Calculated properties

At the PBEsol level, the band of the antisymmetric C-H stretch of CH3 bonded to Si (2 modes per cell) at the reacting site after the step SiH3CH3(g) → SiH2CH3* + H* (at the two atoms of one dimer (bare Si and bare Ge)) on Si(001)-2×1 surface without adsorbates (2.4 nm² cell) (remark: the product may have lower forms) shows a harmonic wavenumber (intensity-weighted mean) of 3040 cm-1.